r2SCAN predicts that Ga on Si's site next to P on Si's site in 4H-SiC (P63mc) (4H polytype, charge 0, Cs symmetry, atom: the defect's P, with 4 C as neighbours) has an on-site force constant (stiffest axis, with all other atoms held) of 32.9 eV/Å², an on-site force constant (middle axis, with all other atoms held) of 30.1 eV/Å² and an on-site force constant (softest axis, with all other atoms held) of 29.6 eV/Å².
r2SCAN predicts that Al on Y's site next to N on O's site in cubic Y2O3 (Ia-3) (charge +4, C1 symmetry, atom: the defect's Al, with 3 O, 1 N and 1 Y as neighbours) has an on-site force constant (stiffest axis, with all other atoms held) of 37.2 eV/Å², an on-site force constant (middle axis, with all other atoms held) of 25.8 eV/Å² and an on-site force constant (softest axis, with all other atoms held) of 22.6 eV/Å².